Pm3̄m Ni₃Ge(100)/P2₁/c TaON(100) stack / r2SCAN+rVV10 (remark: this method failed a lab check: work of separation) / interface separation energy: 2.36 J/m2
F4̄3m GaAs(110) on top of F4̄3m AlAs(110) / r2SCAN+rVV10 with HSE06 band edges / VBM of GaAs relative to AlAs: 0.65 eV / CBM of GaAs relative to AlAs: -0.03 eV; vs lab value: the interface of AlAs with GaAs: valence band offset 0.4 eV (in size, (110) face, GaAs grown on AlAs at 580 C, XPS); the interface of GaAs with AlAs: conduction band offset 0.29 eV (AlAs's edge is the higher, 300 K)
Se incorporated on As or P sites at the In₀.₅Ga₀.₅P/GaAs(001) heterojunction interface, 0.78×10¹⁴ per cm² / DFT-r2SCAN / segregation energy from bulk GaAs: -0.15 eV / segregation energy from bulk In₀.₅Ga₀.₅P: 0.01 eV
Ga(010)/BP(110) interface / r2SCAN+rVV10 with HSE06 band edges / n-type barrier height: 1.42 eV
Ru(0001)/PbF₂(110) interface / r2SCAN+rVV10 with HSE06 band edges / n-type barrier height: 2.35 eV
AlGaAs₂(001)/NiSb interface / r2SCAN with HSE06 band edges (remark: this method failed a lab check: a barrier's change between two contacts on one III–V crystal; this method failed a lab check: a barrier's change between two nitrides or other such compounds on Si or Ge) / n-type barrier height: 1.13 eV / p-type barrier height: 0.61 eV
P6322 CaTa4O11(10-12) on P63mc GaN(10-10) / r2SCAN+rVV10 with HSE06 band edges / VBM of CaTa₄O₁₁ relative to GaN: -1.31 eV / CBM of CaTa₄O₁₁ relative to GaN: 0.45 eV
Pa3̄ RuSe₂(100)/Fm3̄m SrO(100) stack / r2SCAN+rVV10 / interface separation energy: 0.45 J/m2 / shortest film–substrate distance: 3.28 angstrom / interface dipole: 0.92 eV